formula; space group; system; functional; remark; change in the relaxed work of separation per Re atom (its segregation energy from the crystal to the new surface, negative if it embrittles) [eV]; relative change in the relaxed work of separation (from the pure crystal's) [%]
Rh (rhodium metal); Fm-3m, #225; (111) cleavage with Re replacing Rh atoms at the fracture plane, 4.0 Re atoms/nm² (1 per 4 primitive surface cells), charge-neutral supercell, cleaved between atomic layers 2.19 Å apart; PBEsol on rescaled r2SCAN geometries; "the same calculation in r2SCAN missed its lab check; may be of another magnetic state"; 0.48; 6.3